formula, system, method, length of the Cr–O bond to the ligand's alcohol group [Å], r(Cr–O_carboxyl) [Å], shortest Cr–O(water) distance [Å], longest Cr–O(aqua) distance [Å]
[Cr(C4H3O6)(H2O)3](aq), "octahedral, quartet, ligand bound by 1 alcohol O and 2 carboxyl O, protonated at alcohol O; ligand, in any protonation state: L-tartrate", B3LYP-D4/C-PCM with no outer waters, 1.877, 1.959, 2.060, 2.090